Calculated properties

Compound	Case	Theory	Remark	Quadrupole coupling C_Q of ¹⁷O [MHz]
amorphous InGaZnO₄ quenched at 270 K/ps	O atom (bonded to 2 In and 1 Zn; to 3 In and 1 Zn without the defect; 2.72 Å from the defect) at interstitial H (charge -1; as a hydroxyl; nearest metals Zn at 2.5 Å, In at 2.5 Å, In at 2.7 Å, Zn at 2.7 Å and Zn at 2.8 Å)	LAK on r²SCAN geometries	such values missed their lab check; a learned potential made the glass; the structure isn't a minimum in HSE06; it may ionize in a larger cell; metals trap two of the electrons, and in HSE06 such forms are almost never as stable as charge +1; includes a lasting rearrangement of the glass; the sign means little, as η is near 1	2.55